DFT results

r²SCAN run on ScBa2O3F [I4mm] (remark: signs depend on the cell's orientation) finished: piezoelectric charge constant (d15) = -3.3 pC/N, piezoelectric charge constant (d31) = 3.0 pC/N, piezoelectric charge constant (d33) = -11.2 pC/N
r²SCAN run on K3SbO3 [P213] (remark: signs depend on the cell's orientation) finished: piezoelectric charge constant (d14) = 5.7 pC/N
r2SCAN+U and PBEsol+U run on CaFeTeO6 [P312] (remark: signs depend on the cell's orientation) finished: piezoelectric charge constant (d14) = -4.8 pC/N, piezoelectric charge constant (d22) = -5.0 pC/N
r²SCAN run on VO2F [Cc] (remark: signs depend on the cell's orientation) finished: piezoelectric charge constant (d31) = -16.5 pC/N, piezoelectric charge constant (d32) = 15.8 pC/N, piezoelectric charge constant (d33) = 23.8 pC/N, piezoelectric charge constant (d35) = -24.4 pC/N
r²SCAN run on Hf3O3N2 [Cm] (remark: signs depend on the cell's orientation) finished: piezoelectric charge constant (d31) = -0.3 pC/N, piezoelectric charge constant (d32) = 0.0 pC/N, piezoelectric charge constant (d33) = 1.8 pC/N, piezoelectric charge constant (d35) = 2.8 pC/N
r²SCAN run on CsIO3 [Pmn21] (remark: signs depend on the cell's orientation) finished: piezoelectric charge constant (d15) = -42.9 pC/N, piezoelectric charge constant (d24) = -8.7 pC/N, piezoelectric charge constant (d31) = -7.9 pC/N, piezoelectric charge constant (d32) = 8.8 pC/N, piezoelectric charge constant (d33) = -16.9 pC/N
r²SCAN run on Ho3CuSnS7 [P63] (remark: signs depend on the cell's orientation) finished: piezoelectric charge constant (d14) = 2.8 pC/N, piezoelectric charge constant (d15) = 5.8 pC/N, piezoelectric charge constant (d31) = 4.8 pC/N, piezoelectric charge constant (d33) = -14.8 pC/N
r²SCAN run on Hg2AgBS4 [Pmn2_1] (remark: signs depend on the cell's orientation) finished: piezoelectric charge constant (d15) = 19.4 pC/N, piezoelectric charge constant (d24) = 17.0 pC/N, piezoelectric charge constant (d31) = 4.4 pC/N, piezoelectric charge constant (d32) = 8.1 pC/N, piezoelectric charge constant (d33) = -10.8 pC/N
r2SCAN+rVV10 and r2SCAN run on SnBeSb2 [I-42d] (remark: signs depend on the cell's orientation) finished: piezoelectric charge constant (d14) = -0.3 pC/N, piezoelectric charge constant (d36) = -0.5 pC/N
r2SCAN+U and HSE06 run on CrNb3P6O24 [R3] (remark: signs depend on the cell's orientation) finished: piezoelectric charge constant (d11) = 0.1 pC/N, piezoelectric charge constant (d14) = 1.3 pC/N, piezoelectric charge constant (d15) = 1.9 pC/N, piezoelectric charge constant (d22) = 0.6 pC/N, piezoelectric charge constant (d31) = 0.9 pC/N, piezoelectric charge constant (d33) = -1.6 pC/N
r2SCAN+U and HSE06 run on SrLaMnSnO6 [P1] (remark: signs depend on the cell's orientation) finished: piezoelectric charge constant (d21) = 0.3 pC/N, piezoelectric charge constant (d22) = -0.2 pC/N, piezoelectric charge constant (d23) = -0.7 pC/N, piezoelectric charge constant (d24) = 0.1 pC/N, piezoelectric charge constant (d25) = -0.7 pC/N, piezoelectric charge constant (d26) = 1.5 pC/N
r²SCAN run on LaP3O9·3H2O [P-6] (remark: signs depend on the cell's orientation) finished: piezoelectric charge constant (d11) = -2.7 pC/N, piezoelectric charge constant (d22) = 2.0 pC/N